First-principles data

formula; system; method; remark; log10 of the rate constant of crossing the barrier in s⁻¹ (from the adsorbed state, 300 °C); log10 of the rate constant of crossing the barrier in s⁻¹ (from the adsorbed state, 400 °C)
α-cristobalite SiO2(101) with 4.9 single silanols per nm²; "reaction B-O-H* + GaMe3 → B-O-GaMe2* + CH4 (next cycle's ligand exchange; following O-H* + BCl3 → O-BCl2* + HCl and then O-BCl2* + H2O → O-BCl(OH)* + HCl and then O-BCl(OH)* + H2O → O-B(OH)2* + HCl; the grafted B is bonded to one O of the surface), 1.63 nm² cell"; transition-state theory on HSE06-D3(BJ)//r2SCAN+rVV10 with a CCSD(T) cluster correction; r2SCAN+rVV10 missed its lab check on barriers; 3.1; 4.6